First-principles data

Task: estimate the optB88-vdW//rev-vdW-DF2 result for Rh(211): SiHOC(CH₃)(CHC(CH₃)(O))* -> SiOC(CH₃)(CHC(CH₃)(O))* + H* (remark: the same calculation in rev-vdW-DF2 missed its lab check; a bond is so stretched that an adsorbate may be little more than its pieces).
Answer: activation energy from the adsorbed reactant 0.00 eV

Q: What does RPBE//rev-vdW-DF2 give for the reaction Hhfac* → hfac* + H* on Ir(111) (Hhfac: hexafluoroacetylacetone (enol), hfac: hexafluoroacetylacetonate) (remark: the reactant is unbound in this method, so this means little)?
A: The activation energy from the adsorbed reactant is 0.60 eV.

Task: estimate the optB88-vdW//rev-vdW-DF2 result for the elementary step AlH₂I* + * → AlHI* + H* on Cu(111) (remark: the same calculation in rev-vdW-DF2 missed its lab check).
Answer: activation energy from the adsorbed reactant 0.12 eV and transition-state energy relative to the gas-phase reactant -1.77 eV

Q: What does RPBE//rev-vdW-DF2 give for SiHF* dissociation to SiH* and F* on Mo/Si-terminated t-MoSi₂(110)?
A: The activation energy from the adsorbed reactant is 0.87 eV.

Task: estimate the r²SCAN+rVV10//rev-vdW-DF2 result for the elementary step SiHOH* + * → SiOH* + H* on Mo(321) (remark: the same calculation in rev-vdW-DF2 missed its lab check).
Answer: activation energy from the adsorbed reactant 0.02 eV

Q: What does r²SCAN+rVV10//rev-vdW-DF2 give for SiBr₃N(CH₃)₂_ads → SiBr₂N(CH₃)₂_ads + Br_ads on silicon-terminated TiSi₂(111) with the C54 structure (remark: the same calculation in rev-vdW-DF2 missed its lab check)?
A: The activation energy from the adsorbed reactant is 0.67 eV and the transition-state energy relative to the gas-phase reactant is -0.07 eV.

Q: What does RPBE//rev-vdW-DF2 give for the elementary step AlH₂Cl* + * → AlH₂* + Cl* on Ru(0001) (remark: the saddle is mainly another motion than the bond's breaking)?
A: The activation energy from the adsorbed reactant is 0.91 eV and the transition-state energy relative to the gas-phase reactant is -2.03 eV.

Task: estimate the RPBE//rev-vdW-DF2 result for the reaction AlH2I* → AlH2* + I* on Al/Ir-terminated IrAl(110) (remark: a bond is so stretched that an adsorbate may be little more than its pieces; the barrier may be far too high, as the path may not begin at the reactant's lowest pose; the saddle is mainly another motion than the bond's breaking).
Answer: activation energy from the adsorbed reactant 0.75 eV